{"compound": "cubic Rb2NaErF6", "space_group": "Fm-3m, cubic", "system": "substitutional cadmium impurity at the sodium site (Cd_Na), 1/4 substitution", "method": "mTASK", "remark": "doubtful: the run may have ended in a false, metastable or unconverged electronic or spin state", "total magnetic moment per cell [μ_B]": 11, "maximum atom-resolved spin moment [μ_B]": 2.639}
{"compound": "monoclinic Mg3CdSn2O8", "space_group": "C2/m, monoclinic", "system": "neutral tin-site vacancy (V_Sn), supercell size: 28 atoms", "method": "PBEsol", "total magnetic moment per cell [μ_B]": 3.998, "maximum atom-resolved spin moment [μ_B]": 0.597}
{"compound": "tetragonal Ba2CuWO6", "space_group": "I4/mmm, tetragonal", "system": "neutral oxygen-site vacancy (V_O) (5-fold site), supercell size: 30 atoms", "method": "PBE0", "total magnetic moment per cell [μ_B]": 1, "maximum atom-resolved spin moment [μ_B]": 0.380}
{"compound": "rhombohedral In6AlP5Sb2", "space_group": "R3m, rhombohedral", "system": "substitutional sulfur impurity at the phosphorus site (S_P) (site 2 of 5), x_S = 20%", "method": "TM", "remark": "doubtful", "total magnetic moment per cell [μ_B]": 0.120, "maximum atom-resolved spin moment [μ_B]": 0.028}
{"compound": "cubic perovskite SrTiO3", "system": "substitutional gadolinium impurity at the titanium site (Gd_Ti), x_Gd = 12.5%", "method": "r2SCAN", "total magnetic moment per cell [μ_B]": 6, "maximum atom-resolved spin moment [μ_B]": 6.492}
{"compound": "stishovite (SiO2)", "space_group": "P4_2/mnm, tetragonal", "system": "substitutional phosphorus impurity at the silicon site (P_Si), 1/8 substitution", "method": "LDA", "remark": "doubtful", "total magnetic moment per cell [μ_B]": 0.500, "maximum atom-resolved spin moment [μ_B]": 0.165}
{"compound": "chalcopyrite CdSiAs2", "system": "substitutional manganese impurity at the silicon site (Mn_Si), x_Mn = 10%", "method": "r2SCAN", "total magnetic moment per cell [μ_B]": 3, "maximum atom-resolved spin moment [μ_B]": 3.733}
{"compound": "monoclinic MgZrTa2O8", "space_group": "P2, monoclinic", "system": "substitutional fluorine impurity at the oxygen site (F_O) (site 2 of 4), 1/16 substitution", "method": "PBEsol", "total magnetic moment per cell [μ_B]": 1}
{"compound": "orthorhombic Ga6Al2As7Sb", "space_group": "Pmm2, orthorhombic", "system": "neutral aluminum-site vacancy (V_Al), supercell size: 32 atoms", "method": "PBEsol", "remark": "doubtful: the moment doesn't fit the electron count, so bands are partly filled on this k-mesh", "total magnetic moment per cell [μ_B]": 1.218, "maximum atom-resolved spin moment [μ_B]": 0.114}
{"compound": "tetragonal TaTe4", "space_group": "P4/mcc, tetragonal", "system": "substitutional vanadium impurity at the tantalum site, 1/8 substitution", "method": "r²SCAN0", "total magnetic moment per cell [μ_B]": 2, "maximum atom-resolved spin moment [μ_B]": 2.383}
{"compound": "tetragonal KMnCl3", "space_group": "I4/mcm, tetragonal", "system": "substitutional oxygen impurity at the chlorine site (O_Cl) (2-fold site), 1/24 substitution", "method": "mBEEF", "total magnetic moment per cell [μ_B]": 1, "maximum atom-resolved spin moment [μ_B]": 4.537}
{"compound": "cubic KTaO3", "space_group": "Pm-3m, cubic", "system": "substitutional iridium impurity at the tantalum site (Ir_Ta), 1/7 substitution", "method": "PBEsol", "total magnetic moment per cell [μ_B]": 1.999, "maximum atom-resolved spin moment [μ_B]": 0.985}
{"compound": "ε-InSe", "system": "substitutional boron impurity at the selenium site (B_Se) (site 2 of 2), 1/16 substitution", "method": "LDA", "total magnetic moment per cell [μ_B]": 0.995, "maximum atom-resolved spin moment [μ_B]": 0.082}
{"compound": "trigonal Na3InCl6", "space_group": "P-31c, trigonal", "system": "neutral sodium-site vacancy (V_Na) (site 2 of 2), supercell size: 40 atoms", "method": "r²SCAN+D3(BJ)", "total magnetic moment per cell [μ_B]": 1, "maximum atom-resolved spin moment [μ_B]": 0.083}
{"compound": "monoclinic MgZn3O4", "space_group": "P2_1/m, monoclinic", "system": "neutral zinc-site vacancy (V_Zn) (site 1 of 3), supercell size: 32 atoms", "method": "PBEsol", "total magnetic moment per cell [μ_B]": 1.997, "maximum atom-resolved spin moment [μ_B]": 0.185}
{"compound": "NiO", "space_group": "R-3m", "system": "Ca substituting for Ni, 1 in 14", "method": "mBEEF", "total magnetic moment per cell [μ_B]": 2, "maximum atom-resolved spin moment [μ_B]": 1.563}
{"compound": "willemite-II Si3N4", "system": "neutral nitrogen-site vacancy (V_N), supercell size: 28 atoms", "method": "LDA", "total magnetic moment per cell [μ_B]": 1, "maximum atom-resolved spin moment [μ_B]": 0.188}
{"compound": "Cs2GeP2", "space_group": "Ibam", "system": "Sb substituting for Ge, 1 in 6", "method": "r²SCAN+rVV10", "total magnetic moment per cell [μ_B]": 1, "maximum atom-resolved spin moment [μ_B]": 0.089}
{"compound": "tetragonal Sr2TiPtO6", "space_group": "I4/m, tetragonal", "system": "substitutional bismuth impurity at the platinum site (Bi_Pt), 1/4 substitution", "method": "PBEsol", "remark": "doubtful", "total magnetic moment per cell [μ_B]": 0.105, "maximum atom-resolved spin moment [μ_B]": 0.016}
{"compound": "monoclinic SrV2O5", "space_group": "P2_1/m, monoclinic", "system": "neutral vanadium-site vacancy (v_V), supercell size: 32 atoms", "method": "TASK", "remark": "doubtful: the run may have ended in a false, metastable or unconverged electronic or spin state", "total magnetic moment per cell [μ_B]": 3, "maximum atom-resolved spin moment [μ_B]": 1.043}
{"compound": "tetragonal Cs2MgH4", "space_group": "I4/mmm, tetragonal", "system": "neutral hydrogen-site vacancy (V_H) (6-fold site), supercell size: 63 atoms", "method": "PBEsol", "total magnetic moment per cell [μ_B]": 1, "maximum atom-resolved spin moment [μ_B]": 0.022}
{"compound": "triclinic LiMnPO5", "space_group": "P-1, triclinic", "system": "neutral manganese-site vacancy (V_Mn) (site 2 of 2), supercell size: 32 atoms", "method": "r2SCAN", "remark": "doubtful: a reported test of magnetic order or of stability may not show what is said of it", "total magnetic moment per cell [μ_B]": 1}
{"compound": "rhombohedral Ti4MnSe8", "space_group": "R-3m, rhombohedral", "system": "substitutional tin impurity at the titanium site (Sn_Ti) (site 2 of 2), 1/16 substitution", "method": "HSE06", "remark": "doubtful", "total magnetic moment per cell [μ_B]": 26.34}
{"compound": "triclinic V2OF4", "space_group": "P-1, triclinic", "system": "neutral oxygen-site vacancy (v_O), supercell size: 28 atoms", "method": "PBEsol", "remark": "doubtful: it relaxed to a cell whose proportions differ from the given one's by over 8%", "total magnetic moment per cell [μ_B]": 18, "maximum atom-resolved spin moment [μ_B]": 2.158}